Simulation summary

formula & symmetry & case & functional & result \\
\hline
monoclinic Ni$_4$AgCuIn$_2$ & Pm, no. 6 & - & DFT (PBE) & computed bandgap energy 0.0 eV \\
rhombohedral MgGePAs(11$\bar{2}$0) surface & R3m, no. 160 & d$_{slab}$ = 8.0 Å & PBE+D3 & electron affinity χ 4.5 eV \\
hexagonal-diamond germanium(11$\bar{2}$0) surface & - & d$_{slab}$ = 8.1 Å, hydrogen termination & RPBE & electron affinity χ 3.0 eV \\
AuBr & - & I substituting for Br in a sheet, 1 in 18 & DFT (PBEsol) & substitution energy E$_{sub}$ 0.0 eV \\